Formula  Symmetry  System  Theory  Density of states within about 0.4 eV of the Fermi level [states/eV per atom]
Ge5C  I-4m2  neutral H interstitial, 30-atom cell  DFT-PBE  0.162